the reaction Al(Cp)* → Al* + (Cp)* on Al/Cu-terminated θ-CuAl2(101) by harmonic transition-state theory on r²SCAN+rVV10//rev-vdW-DF2 (remark: the same calculation in rev-vdW-DF2 missed its lab check on barriers) -> log10 of the rate constant of the forward reaction in s⁻¹ at 200 °C 6.6, log10 of the rate constant of the forward reaction in s⁻¹ at 300 °C 7.6, log10 of the rate constant of the forward reaction in s⁻¹ at 400 °C 8.3, log10 kb (s⁻¹ per site, unit coverages) at 300 °C 7.7, log10 of the reactive sticking coefficient at 300 °C 0.0
α-cristobalite SiO2(101) slab bearing 4.9 single silanols (≡Si-OH) per square nanometer of surface, band of the rock of CH3 bonded to O (4 modes per cell) at the reacting site after the step O-Hf(OMe)3* + H2O → O-Hf(OH)(OMe)2* + MeOH (earlier: Hf(OMe)4 monomer binds at O-H and loses OMe as MeOH), simulation cell of 1.6 nm² by r²SCAN+rVV10 (remark: not checked against measurements; the product may have lower forms) -> infrared intensity per cell for polarization perpendicular to the surface 6.1 km/mol
H-doped stepped Mo(321) (one dopant atom on the Mo site 2.3 Å below the surface), side-of-vacancy site for H, vacancy formation energy included by r²SCAN+rVV10 on rescaled rev-vdW-DF2 geometries (remark: the same calculation in rev-vdW-DF2 missed its lab check on pure metals; metastable, as a structure with a displaced host atom lies over 1 eV lower) -> H-for-Mo substitution energy vs. ½ H2(g) and bulk Mo 2.75 eV, segregation energy relative to the equivalent site 4.0 Å below the surface (negative if this site is favored) 0.05 eV
a-Al2O3 (7.2 OH/nm²), intact adsorbed BuPO3H2, adsorbate coverage of 0.45 per nm² by r²SCAN on r²SCAN+rVV10 geometries (remark: one small patch, and a learned potential made the glass; the surface is metastable, as it has a lower form) -> adsorption-induced vacuum level shift ΔE_vac (relative to the surface without adsorbate) -0.26 eV
amorphous Ga2O3, O atom (bonded to 3 Ga at 1.84 to 1.98 Å) (the lower in coupling of 2 such), defect-free, quenched sample 5 by DFT (r2SCAN) (remark: such values missed their lab check; a learned potential made the glass) -> ¹⁷O QCC (C_Q) 4.77 MHz, ηQ 0.67
gaseous Sc(SiH3)3, name: tris(silyl)scandium by binary-encounter-Bethe (BEB) theory on G0W0 levels//ωB97X-D3(BJ) (remark: not checked against measurements) -> electron-impact TICS at 10 eV 0.495 Å², electron-impact TICS at 12 eV 1.69 Å², electron-impact TICS at 15 eV 5.25 Å², electron-impact TICS at 20 eV 10.4 Å², electron-impact TICS at 30 eV 16.3 Å², electron-impact TICS at 50 eV 19.4 Å²
elementary step NH* → H* + N* on NH/Ir(211) (9.1 NH nm⁻² preadsorbed), A = 1.09 nm² by optB88-vdW//rev-vdW-DF2 (remark: not checked against measurements; the layer rearranges into a higher form than its reference, and a lower one may exist) -> reaction energy with each species adsorbed separately 0.40 eV
restructured a-Si3N4 bearing F and NH, with 1.7 HF nm⁻² adsorbed, cell area 1.16 nm² by HSE06//r²SCAN+rVV10 (remark: a rebuilt layer, which a real surface needn't reach; one patch of a glass that a learned potential made) -> modification-induced vacuum level shift, measured against the potential deep inside the slab -0.37 eV
Ni3Al (Pm-3m), antisite disorder, long-range order parameter 0.74, where 1 is ordered and 0 random, begun with parallel moments, atoms at rest, averaged over directions, two spin channels in parallel by r²SCAN + Kubo-Greenwood on PBEsol geometries (remark: not checked against measurements; the extrapolation to zero broadening is over 20% unsure; spin mixing could raise it; spin-orbit coupling, which is left out, would probably raise it; functionals differ widely on it; any ferromagnetism of this host is weak, and may not be real; this functional tends to overestimate metals' moments) -> electrical resistivity in the T → 0 limit 53.4 micro-ohm cm
one rhenium atom on free-standing monolayer 1H-WS2 with oxygen in place of one sulfur of the upper face, binding site reached from above, in-plane periodic sheet, 81 atoms per cell excluding the adatom by r²SCAN+rVV10 -> HOMO energy relative to the vacuum level on the atom's side -4.81 eV, E_LUMO vs. vacuum level on the side with the atom -4.23 eV
lone Sb ad-atom directly on InAs(110), with no layer in between by rev-vdW-DF2 (remark: not checked against measurements) -> adatom adsorption energy, E_ads = E(slab+atom) − E(slab) − E(atom) -2.046 eV
a shorted capacitor of polar (Pca21) Hf0.5Zr0.5O2 (001) between RuAl(110) electrodes, 8 cation planes thick, ordered alloy, CsCl-type RuAl strained to fit the film, abrupt single-domain model, polarization counted from cubic fluorite, with 1/2 H added for each outermost cation at its top interface, at the bottom electrode by LDA on r²SCAN+rVV10 geometries (remark: the same calculation in r2SCAN+rVV10 missed its lab check; includes any change in the interface's bonding) -> electron barrier with polarization pointing away from the electrode minus that with it pointing toward the electrode -0.08 eV
amorphous In-Ga-Zn oxide (In:Ga:Zn = 2:1:3), O atom (bonded to 2 In and 2 Zn at 1.99 to 2.23 Å), defect-free, quenched sample 5 by DFT (r2SCAN) (remark: such values missed their lab check; a learned potential made the glass) -> ¹⁷O QCC (C_Q) 2.51 MHz, ηQ 0.74
SiO2/4H-SiC(11-20), O vacancy (charge -2; 2.0 Å into the amorphous SiO2 from the interface; nearest its centre are Si at 1.1 Å, Si at 1.5 Å and O at 2.1 Å) in a stack by PBEsol on HSE06 geometries (remark: atoms' shifts narrowly missed their lab check; one small model of the interface; its carriers may lie in a trap of the stack's own; the defect has rebonded away from its first site) -> O 1s ΔBE due to the defect (initial state, single atom, r = 3.7 Å from the defect centre) -1.69 eV, C 1s ΔBE due to the defect (initial state, single atom, r = 3.9 Å from the defect centre) -3.57 eV, O 1s ΔBE due to the defect (initial state, single atom, r = 4.0 Å from the defect centre) -0.57 eV, Si 2p ΔBE due to the defect (initial state, single atom, r = 4.1 Å from the defect centre) -0.58 eV, O 1s ΔBE due to the defect (initial state, single atom, r = 4.2 Å from the defect centre) -0.57 eV
w-aluminium nitride, defect pair of a Ga substitutional on Al and a Ga substitutional on Al, net charge 0 e by DFT (r2SCAN) (remark: such values missed their lab check) -> N 1s XPS binding energy shift from the pristine host (initial-state approximation, one atom 1.2 Å away from the defect center) 0.37 eV, N 1s XPS binding energy shift from the pristine host (initial-state approximation, one atom 2.1 Å away from the defect center) 0.19 eV, initial-state EB(defective) − EB(pristine) for N 1s, averaged over 2 atoms 2.5 Å from the defect center 0.18 eV, initial-state EB(defective) − EB(pristine) for N 1s, averaged over 2 atoms 3.1 Å from the defect center 0.16 eV, N 1s XPS binding energy shift from the pristine host (initial-state approximation, one atom 3.3 Å away from the defect center) 0.18 eV, N 1s XPS binding energy shift from the pristine host (initial-state approximation, one atom 4.4 Å away from the defect center) 0.02 eV
reaction Rh(cod)(Cp)* → Rh(cyclo[CCHCHCHCH])(cod)* + H* on Rh(211) precovered with 11.2 H per nm², 1.78 nm² cell, cod: 1,5-cyclooctadiene by r²SCAN+rVV10//rev-vdW-DF2 (remark: the same calculation in rev-vdW-DF2 missed its lab check on clean surfaces' barriers; an adsorbate's ring lies on the surface, and has nearly left its metal; the slab's lower magnetic state isn't used) -> reaction barrier measured from the adsorbed reactant 1.08 eV